We ran LAK on r2SCAN+rVV10 geometries on titanium-doped 2H-MoTe2 (P63/mmc) at a doping level of 5.4×10²⁰ atoms/cm³ (4.17% Mo-site substitution) (bulk layered host, neutral dopants in periodic supercell geometry, lattice held at undoped r2SCAN+rVV10 values, site sym. mm2, w/o SOC) (remark: not checked against measurements; another form is close in energy, and other methods may prefer it; other states lie between the host-like edges) and found that its computed doped-minus-undoped band gap difference using the host-like band edges is -0.069 eV. When Ti diffusion along the Σ5(210)[001] symmetric tilt GB in bcc W is calculated with RPBE (remark: the same calculation in r2SCAN missed its lab check), the energy of substitutional Ti relative to the lowest-energy Ti configuration there is 0.00 eV, the energy difference between the substitutional Ti–vacancy pair on W sites and the most stable state of Ti there is 0.25 eV and the ΔE of the Ti interstitial or interstitialcy vs. the most stable Ti configuration there is 2.22 eV. When vacancy-assisted Ir migration in TiN (titanium nitride) (space group Fm-3m) (Ti sublattice, paired with V_Ti, rich limits at the elemental references or the onset of spontaneous vacancy formation, other compounds not considered) is calculated with optB86b-vdW on r2SCAN geometries (remark: the same calculation in r2SCAN missed its lab check; diffusion in real samples may be far faster), the Q with thermal equilibrium vacancies (Ti-rich limit) is 5.90 eV and the Q with thermal equilibrium vacancies (N-rich limit) is 3.39 eV. When a Mg-for-Hf substitution complexed with a W-for-Hf substitution in HfZrO4 (hafnium zirconium oxide) (space group Pc) (polar orthorhombic phase, Hf and Zr in alternate (001) planes, charge -1, spin 1/2, about C1 symmetry, nucleus: Mg with 6 O at 2.07 to 2.26 Å, part of the defect, 3.64 Å from the atom with the most spin) is calculated with DD-PBE0 on HSE06 geometries (remark: the sign means little, as η is near 1), the magnesium-25 quadrupole coupling constant eQV_zz/h is -4.71 MHz. When the gas-phase ion-pair formation e⁻ + WCl5(OtBu) → WCl4(OtBu)⁺ + Cl⁻ + e⁻ is calculated with r2SCAN-D4//ωB97X-D3(BJ) (remark: not checked against measurements), the E_th (thermochemical, 0 K) is 6.54 eV. We ran RPBE on r2SCAN+rVV10 geometries on single Cd atom on freestanding pristine monolayer SnS2 in the 1T phase (remark: the same calculation in r2SCAN+rVV10 missed its lab check; may not be converged; a lower state that displaces an atom of the sheet isn't counted) and found that its E_b at the lowest-energy site, relative to the free atom (positive = bound) is -0.62 eV. When a Ga atom (bonded to 4 O; 3.98 Å from the defect) at an O vacancy holding two H (charge +2; as one H on metal and a hydroxyl; the missing O was bonded to 1 In, 1 Ga and 1 Zn; nearest metals Zn at 1.9 Å, Ga at 2.1 Å, In at 2.9 Å, Ga at 3.3 Å and Ga at 3.3 Å) in amorphous indium gallium zinc oxide with an atomic ratio of In:Ga:Zn = 1:2:1 is calculated with HSE06 on r2SCAN geometries (remark: such values missed their lab check; a learned potential made the glass), the ⁷¹Ga quadrupole coupling constant (C_Q) is -12.0 MHz. We ran one-shot HSE06 on r2SCAN+rVV10 orbitals and geometries on a free-standing (011) film of 5 cation layers cut from polar orthorhombic (Pmn21) HfO2 (indexed on a 3.4 × 5.1 × 3.8 Å cell, with 2 × (O replaced by NH) on each face per 43 Å² cell) (remark: not checked against measurements; includes the effect of the field from its faces' net charge; it may have no barrier to the lower form; only metastable) and found that its area-normalized excess energy ΔE/2A (average of both faces, relative to the crystal and free NH3 and H2O at 0 K) is 2.224 J/m2 and its formation energy relative to bulk monoclinic P21/c and gas-phase NH3 and H2O at 0 K is 739.1 meV per cation. When the surface reaction cyclo[C(CO)CHCHCHCH](ads) → cyclo[CCHCHCHCH](ads) + CO(ads) on Rh(100) is calculated with rev-vdW-DF2 (remark: not checked against measurements), the reaction energy E_rxn, non-interacting separate adsorbates is -0.12 eV. When HCHO* on tmm-precovered Ru(0001) (2.9 tmm/nm²) (1.02 nm² cell, tmm: trimethylenemethane) is calculated with rev-vdW-DF2, the net atoms-in-molecules (AIM) charge of the adsorbate is -0.67 e, the change in work function due to adsorption is 0.15 eV and the highest unscaled harmonic adsorbate frequency ω_max is 2868 cm-1. We ran PBEsol on r2SCAN+rVV10 geometries on a P4mm BaTiO3(001) slab between two SrO-terminated SrRuO3(001) electrodes held at the same potential (17 cation planes thick, ending in TiO2, cubic perovskite SrRuO3 strained to fit the film, abrupt single-domain model, with Al in place of all the outermost cations at its top interface, polarized toward the top interface, reached by spontaneous reversal from the opposite polarity) (remark: not checked against measurements; sensitive to spin) and found that its shift of the top interface's electron barrier from the stoichiometric interface's (with the stoichiometric capacitor polarized the opposite way) is 0.16 eV. We ran HSE06 ΔSCF on r2SCAN geometries on a Zn atom (neighbours O at 1.94, 1.96, 1.98 and 2.01 Å; nearest metal Zn at 2.77 Å) in amorphous indium gallium zinc oxide with an atomic ratio of In:Ga:Zn = 2:1:1 (melt-quench model no. 8, without defects) (remark: not checked against measurements; a learned potential made the glass) and found that its Zn 2p core-level binding energy shift relative to the Zn average in the defect-free film is -0.34 eV. We ran ωB97X-D3(BJ) on gaseous MnCp(CO)2(PF3)⁺ (doublet, cation of: dicarbonyl(cyclopentadienyl)(trifluorophosphine)manganese) and found that its Cp–Mn–P bond angle is 119 °. We ran transition-state theory with Eckart tunneling on PW6B95-D3(BJ)//ωB97X-D3(BJ) on the gas-phase oxidative addition IrCp + CH3OH → IrH(CH3O)Cp (remark: the same calculation in ωB97M-V missed its lab check on rates; needs a change of spin, so may be far slower; another path, which needs no crossing of spins, may set the rate; overstated, as the saddle lies below the reactants; may be far slower at low pressure; strong spin-orbit coupling is left out) and found that its log10 of the high-pressure-limit rate constant (cm³ molecule⁻¹ s⁻¹) for the singlet pathway at 100 °C is -9.4, its log10 of the high-pressure-limit rate constant (cm³ molecule⁻¹ s⁻¹) for the singlet pathway at 200 °C is -9.4, its log10 of the high-pressure-limit rate constant (cm³ molecule⁻¹ s⁻¹) for the singlet pathway at 300 °C is -9.7 and its log10 of the high-pressure-limit rate constant (cm³ molecule⁻¹ s⁻¹) for the singlet pathway at 400 °C is -10.3. When an Al-for-Ge substitution complexed with a N-for-O substitution in hexagonal GeO2 (charge +1, C1 symmetry, local vibrational mode: the highest of 5 found about its light atoms, mainly a stretch of O-N) is calculated with HSE06 at r2SCAN's lattice (remark: its lab check passed, but had no case like this), the harm. freq. is 1263 cm-1. We ran transition-state theory on r2SCAN+rVV10 on a single Al adatom at a B step (with a triangular microfacet), with Ag in every second site of its edge, of Al(111) (remark: this method missed its lab check on barriers; the adatom is metastable, as it's lower once it enters or rearranges the surface; the added element's arrangement is assumed) and found that its hop frequency per pathway along the bottom of the step at 25 °C is 1.4e+06 s⁻¹, its hop frequency per pathway along the bottom of the step at 100 °C is 2.8e+07 s⁻¹, its hop frequency per pathway along the bottom of the step at 250 °C is 8.1e+08 s⁻¹ and its hop frequency per pathway along the bottom of the step at 400 °C is 5.3e+09 s⁻¹. When an O atom (bonded to 1 H at 0.96 Å and 3 Ga at 1.95 to 2.22 Å; bonded to the added H; 3.2 Å into the β-Ga2O3 from the interface) at interstitial H (charge +1; 4.0 Å into the β-Ga2O3 from the interface) in a stack of β-phase Ga2O3(-201) with an amorphous Al2O3 overlayer is calculated with PBEsol ΔSCF on HSE06 geometries (remark: atoms' shifts narrowly missed their lab check; one small model of the interface; the glass has partly ordered), the O 1s core-level shift relative to the same atom in the defect-free structure is 2.37 eV, the O 1s initial-state shift referenced to the same atom without the defect is 1.91 eV and the final-state (screening) contribution to the O 1s binding energy shift relative to the same atom in the defect-free structure is 0.46 eV. When the gas-phase dissociation WCl5(NEt2)⁺ → WCl4(NEt2) + Cl⁺ is calculated with ωB97M-V//ωB97X-D3(BJ) (remark: not checked against measurements; the ion is at best metastable), the fragmentation energy at 0 K is 6.30 eV. When randomly placed Si atoms on Co sites in Co2Si (space group Pnma) (6.2 per 100 lattice sites, or 9% of the Co sites, begun with parallel moments, atoms at rest, averaged over directions) is calculated with r2SCAN + Kubo-Greenwood on PBEsol geometries (remark: may be somewhat high, as the method gives the perfect crystal a resistivity too; the host has few or slow carriers, so it may be off severalfold; any ferromagnetism of this host is weak, and may not be real; this functional tends to overestimate metals' moments), the spin-resolved residual resistivity for spin aligned with the starting magnetization is 230 micro-ohm cm and the spin-resolved residual resistivity for spin opposite to the starting magnetization is 740 micro-ohm cm. When an Ir-for-Si substitution in hafnon (HfSiO4) is calculated with HSE06, the d_min(Ir–O), q = +2 is 1.74 Å, the off-centre displacement of the Ir atom at charge +2 is 0.30 Å, the d_min(Ir–O), q = +1 is 1.80 Å, the off-centre displacement of the Ir atom at charge +1 is 0.00 Å, the d_min(Ir–O), q = 0 is 1.85 Å and the off-centre displacement of the Ir atom at charge 0 is 0.01 Å. When a surface Ti atom (bonded to 8 Si, and to Cl and Sn of the adsorbate; level with the adsorbate-free surface's top heavy atom; one of 2 alike) beside reacted SnCl4 (split into Cl2Sn (on Si and Ti) and 2 × Cl (on Ti)) on clean C54-TiSi2(001) (θ = 0.64 nm⁻²) is calculated with RPBE ΔSCF on r2SCAN+rVV10 geometries (remark: its lab check passed, but had no case like this; the thin slab distorts; the surface is metastable, as it has a lower form; other products may be lower), the XPS chemical shift of Ti 2p3/2 from the substrate component is 0.73 eV. We ran PBEsol on Au_1 on clean InAs(110) (remark: the same calculation in r2SCAN+rVV10 missed its lab check on barriers; the search for paths was incomplete; the adatom is metastable, as it's lower once it enters or rearranges the surface) and found that its minimum activation energy for surface diffusion by hopping is 0.047 eV. When S on N's site next to Zr on Al's site in wurtzite AlN (space group P63mc) (in its lowest form at each charge) is calculated with r2SCAN (remark: not checked against measurements), the lowest eigenvalue of the elastic dipole tensor in charge state 0 (positive for lattice expansion) is 26.5 eV, the intermediate eigenvalue of the elastic dipole tensor in charge state 0 (positive for lattice expansion) is 31.1 eV and the elastic dipole tensor, max. principal value (q = 0, > 0 for expansion) is 31.1 eV. We ran LAK on r2SCAN geometries on an O atom (bonded to 3 In and 2 Ga at 2.00 to 2.59 Å) in amorphous indium-gallium oxide (3:1 In:Ga) (melt-quench model no. 7, without defects) (remark: such values missed their lab check; a learned potential made the glass) and found that its ¹⁷O NMR quadrupolar coupling parameter C_Q is 2.20 MHz.